Relaxed structures from a DFT study of cleavage through a sheet of interstitial He in the (0001) plane of Co (P63/mmc); 4.78 He per nm² or 1 per 4 primitive cells of the plane, neutral cell, cut between atomic planes 1.98 Å apart

They can include metastable forms, forms that only their symmetry keeps from distorting, and reference structures, such as a clean host or a free molecule. Many lattices were held, and may come from another functional. Learned potentials proposed many of the starting structures, and made any amorphous part.

A slab (32 Co and 1 He atoms, net moment 52 μB), relaxed in PBEsol with the first 8 atoms held:
33
Lattice="4.9146 0 0 2.4573 4.2562 0 0 0 26.4" pbc="T T F"
Co 1.229 0.709 12.203
Co 3.686 0.709 12.203
Co 2.457 2.837 12.203
Co 4.915 2.837 12.203
Co 2.457 1.419 14.188
Co 4.915 1.419 14.188
Co 3.686 3.547 14.188
Co 6.143 3.547 14.188
Co 2.453 1.421 6.295
Co 4.91 1.419 6.295
Co 3.687 3.548 6.295
Co 6.142 3.547 6.294
Co 1.225 0.711 8.224
Co 3.68 0.711 8.223
Co 2.456 2.841 8.224
Co 4.913 2.838 8.223
Co 2.457 1.419 10.236
Co 4.913 1.418 10.236
Co 3.687 3.547 10.236
Co 6.144 3.546 10.236
Co 1.23 0.71 16.155
Co 3.686 0.709 16.155
Co 2.458 2.838 16.155
Co 4.915 2.837 16.155
Co 2.459 1.421 18.168
Co 4.916 1.418 18.168
Co 3.687 3.548 18.168
Co 6.143 3.547 18.168
Co 1.231 0.711 20.097
Co 3.686 0.709 20.096
Co 2.458 2.84 20.097
Co 4.914 2.836 20.097
He 1.355 1.873 24.521

A periodic cell of the crystal with a sheet of the guest (32 Co and 1 He atoms, net moment 50.6 μB), relaxed in PBEsol with its height free:
33
Lattice="4.9146 0 0 2.4573 4.2562 0 0 0 16.1353" pbc="T T T"
Co 4.918 1.414 0.997
Co 3.683 3.552 0.997
Co 6.152 3.552 0.997
Co 2.462 1.421 1.33
Co 4.918 2.839 3.029
Co 1.204 0.695 3.095
Co 3.716 0.695 3.095
Co 2.461 2.871 3.095
Co 2.46 1.42 5.064
Co 4.918 1.431 5.07
Co 3.699 3.543 5.07
Co 6.137 3.543 5.07
Co 1.23 0.71 7.054
Co 3.69 0.71 7.054
Co 2.46 2.84 7.054
Co 4.918 2.839 7.053
Co 2.46 1.42 9.028
Co 4.917 1.419 9.04
Co 3.688 3.549 9.04
Co 6.146 3.548 9.04
Co 1.23 0.71 11.027
Co 3.689 0.71 11.027
Co 2.46 2.839 11.027
Co 4.917 2.839 11.012
Co 2.46 1.42 13.027
Co 4.917 1.43 13.001
Co 3.697 3.543 13.001
Co 6.136 3.543 13.001
Co 1.143 0.66 14.96
Co 3.775 0.66 14.962
Co 2.46 2.939 14.962
Co 4.917 2.839 15.103
He 2.457 1.418 15.824
